Task: estimate the r2SCAN ΔSCF on r2SCAN+rVV10 geometries result for an N atom (in C16H42N4Zr; bonded to 2 C and Zr; one of 2 alike) of reacted Zr(NEt2)4 (turned into C16H42N4Zr (with H2 from the slab, on O)) on OH-terminated α-cristobalite SiO2(101) bearing 4.9 single Si–OH groups per square nanometer (surface concentration Γ = 0.61 nm⁻²) (remark: its lab check passed, but had no case like this; other products may be lower).
Answer: core-level N 1s binding energy (from the vacuum level of the adsorbate-free surface, calibrated to one measured line) 403.37 eV

Q: What does r2SCAN ΔSCF on r2SCAN+rVV10 geometries give for a surface N atom (bonded to H and 2 Si; 0.3 Å below the adsorbate-free surface's top heavy atom) beside reacted H2S (split into SH (on Si) and H (on N)) on bare β-Si3N4(0001) (coverage 0.67 per nm²) (remark: its lab check passed, but had no case like this; the surface is metastable, as it has a lower form; other products may be lower)?
A: The core-level N 1s binding energy (from the vacuum level of the adsorbate-free surface, calibrated to one measured line) is 403.32 eV, the core-level N 1s binding-energy shift (relative to the substrate's own line) is 0.69 eV, the initial-state part of the N 1s shift (relative to the substrate's own line) is 0.19 eV and the final-state (screening) part of the N 1s shift (relative to the substrate's own line) is 0.50 eV.